Simulation summary

C54 TiGe2 (space group Fddd, #70) / vdW-DF2 / mean density of states in a window of roughly ±0.2 eV centred on EF: 0.443 states/eV per atom
Sr2AuSb (space group P4/mmm, #123) / LDA / mean density of states in a window of roughly ±0.2 eV centred on EF: 0.297 states/eV per atom / Fermi-surface average of vF: 6.505 10⁵ m/s / ΔE relative to Fm-3m: 75.92 meV atom⁻¹ / shear modulus (VRH average): 27.08 GPa / E_VRH: 69.30 GPa / Hill-averaged Poisson ratio: 0.280
B5N4As (space group Imm2, #44) / r²SCAN / mean density of states in a window of roughly ±0.2 eV centred on EF: 0.015 states/eV per atom
HgCd2Sn2Te5 (space group Imm2, #44) / r²SCAN (remark: doubtful) / mean density of states in a window of roughly ±0.2 eV centred on EF: 0.246 states/eV per atom